Task: estimate the PBEsol ΔSCF on r2SCAN+rVV10 geometries result for a surface O atom (bonded to Si, and to Hf of the adsorbate; 0.3 Å below the adsorbate-free surface's top heavy atom) beside the adsorbed product of the step O-HfBr3* + H2O → O-HfBr2(OH)* + HBr (earlier: HfBr4 binds at O-H and loses Br as HBr) on (101) surface of α-cristobalite SiO₂ with a single-silanol density of 4.9 nm⁻² (coverage = 0.61/nm2) (remark: its lab check passed, but had no case like this; the product may have lower forms).
Answer: O 1s core-level binding energy (CLBE, from the surface's pre-adsorption vacuum level, aligned to one measured peak) 537.03 eV and XPS chemical shift of O 1s from the substrate component -0.91 eV

Q: What does r2SCAN on r2SCAN+rVV10 geometries give for a surface O atom (bonded to H and 2 Al; donating an H bond to O; 2.5 Å below the adsorbate-free surface's top heavy atom) beside intact adsorbed TiF4 on a-Al₂O₃ (7.2 OH/nm²) (coverage = 0.90/nm2) (remark: one small patch, and a learned potential made the glass; the surface is metastable, as it has a lower form; partly dissociated, with a bond stretched by over 18%; a bond of the surface opens)?
A: The Q_Bader of O (ground state) is -1.56 e and the q_Bader(O) with the core hole (hole charge included) is -0.91 e.

Q: What does B2GP-PLYP-D3(BJ)//ωB97X-D3(BJ) give for the gas-phase dissociative ionization e⁻ + Te(vinyl)Cl → TeCl + C2H3⁺ + 2 e⁻ (remark: not checked against measurements)?
A: The thermochemical threshold at 0 K is 11.19 eV.

Q: What does scalar-relativistic Hartree-Fock give for an isolated pair of neutral Al and Y atoms (lowest electronic state found, classical scattering by the repulsive part of the potential, by centre-of-mass energy) (remark: not checked against measurements)?
A: The MTCS at 100 eV is 3.98 Å², the MTCS at 300 eV is 2.19 Å², the MTCS at 1000 eV is 1.04 Å² and the MTCS at 3000 eV is 0.482 Å².

Task: estimate the transition-state theory on r2SCAN+rVV10 result for the etch step *Re + *Br → ReBr(g) (the Re is an adatom, and takes Br from the terrace) on Re(0001) with 1.0 Br/nm² on the terrace (surface unit cell of 1.05 nm²) (remark: not checked against measurements; the products lie above the transition state).
Answer: log10 of the rate constant for crossing the barrier (in s⁻¹) at 25 °C 4.0, log10 of the rate constant for crossing the barrier (in s⁻¹) at 250 °C 7.7 and log10 of the rate constant for crossing the barrier (in s⁻¹) at 600 °C 9.7

Task: estimate the HISS result for Si on the N site (Si(N)) in wurtzite AlN (total magnetic moment 3 μB for q = +2 and 2 μB for q = +1) (remark: the spin is unsure).
Answer: mass-weighted displacement ΔQ between charge states +2 and +1 1.49 amu^½ Å and ΔR_max between charge states +2 and +1 0.15 Å

Q: What does CCSD(T)//ωB97X-D3(BJ) give for Hf(OH)₂⁺ formation from gas-phase HfCl(OH)₂ (e⁻ + HfCl(OH)₂ → Hf(OH)₂⁺ + Cl + 2e⁻) (remark: not checked against measurements)?
A: The thermochemical threshold at 0 K is 11.71 eV.

Q: What does rev-vdW-DF2 give for H-precovered Mo(110) (8.0 H per nm²) with adsorbed H₂ (1.12 nm² surface supercell) (remark: this method missed its lab check on clean surfaces; it may split as it lands)?
A: The adsorption energy (negative values indicate binding) is -0.31 eV and the adsorption energy relative to that on the clean surface (positive = destabilized) is 0.09 eV.

Task: estimate the r2SCAN+rVV10 result for wurtzite Al0.67Sc0.33N with La on 16.7% of the cation sites ((0001) film at +1% biaxial strain, one quasi-random Al24Sc16La8N48 cell, uniform polarization reversal through the layered hexagonal structure).
Answer: VTS per cation 24.82 Å³, axial ratio c/a at the transition state 1.395 and calculated Eg (at the transition state) 1.5 eV

Task: estimate the r2SCAN-D4//PBE0-D3(BJ) result for the gas-phase reaction [InH2I]2 → 2 InH2I (remark: not checked against measurements).
Answer: ΔH_diss at 298 K 111.7 kJ/mol

Task: estimate the binary-encounter-Bethe (BEB) theory on Hartree-Fock orbitals with an ωB97M-V threshold result for gaseous TeCl2 (name: tellurium dichloride) (remark: not checked against measurements).
Answer: total electron impact ionisation cross-section at 10 eV 0.287 Å², total electron impact ionisation cross-section at 12 eV 0.792 Å², total electron impact ionisation cross-section at 15 eV 2.13 Å², total electron impact ionisation cross-section at 20 eV 4.95 Å², total electron impact ionisation cross-section at 30 eV 8.33 Å² and total electron impact ionisation cross-section at 50 eV 10.7 Å²

Task: estimate the DFT-r2SCAN result for Ag interstitial in a-Ta₄₀W₃₅Si₂₅ (largest interstitial voids as initial sites, relaxed, arithmetic mean over sites) (remark: a learned potential made the glass).
Answer: Bader charge of Ag at the transition state of the easiest hop -0.82 e, Bader volume of Ag at the saddle point of the lowest-barrier hop 17.7 Å³, m_Ag at the transition state (TS) of the lowest-barrier hop 0.0 μ_B and NN distance of Ag (saddle point, lowest-barrier hop) 2.36 Å